Calculated properties

DD-r²SCAN run on wurtzite aluminum nitride, Cr-for-Al substitution (Cr_Al), net spin moment: 2 μB for charge +1, 3 μB for charge 0 finished: mass-weighted displacement ΔQ between the charge states (+1/0) = 1.11 amu^½ Å, largest displacement of an atom between the charge states (+1/0) = 0.15 Å